DFT results

Within optB88-vdW, Mn2ZnS3 [C2/c] (remark: not the ground state) is found to have a calculated band gap of 0.00 eV.
Mo2S2SeTe [P3m1] was studied in HSE03, where its calculated band gap equals 0.71 eV.